Calculated properties

Within BLYP, AuCu$_{2}$ in No. 139 is found to have a mean atomic volume of 14.7 A^3/atom.
HfNb3O8 in Immm was studied in PBE, where its mean atomic volume equals 12.2 A^3/atom.
LiAgFeTe2 in C2/m was studied in PET-OMat-S (machine-learned potential) (remark: not the ground state), where its mean atomic volume equals 27.0 A^3/atom.
Within MACE-MPA-0 (machine-learned potential), CoIrAgCu in No. 156 is found to have a mean atomic volume of 14.1 A^3/atom.